Calculated properties

LDA (VWN) predicts that RhPdIn<sub>2</sub> in Fm-3m (remark: doubtful: it includes the strain energy of another functional's geometry) has an energy relative to the P4/mmm (form 1) structure of 4.59 meV/atom. HSE gives Sr<sub>2</sub>AgBi in Fm-3m (remark: doubtful: it includes the strain energy of another functional's geometry) an energy relative to the P4/mmm (form 1) structure of -124.4 meV/atom.